Task: estimate the PBEsol on rescaled r2SCAN geometries result for a free-standing (110) slab, 0.67 nm thick, of Mo (#229) (3 atomic layers, with 7.1 F atoms/nm² adsorbed in an ordered layer on the top face) (remark: this method missed its lab check on elements' work functions).
Answer: average work function of the top and bottom surfaces 5.01 eV